Crystal	Space group	Method	DOS within ~0.2 eV of EF [states/eV per atom]	Fermi velocity averaged over the Fermi surface [10⁵ m/s]	Near-EF spin polarization [%]	Largest local magnetic moment (spin contribution) [μ_B]
CoMnNiPt	Pmmm	WC	1.099	2.574	34.57	2.841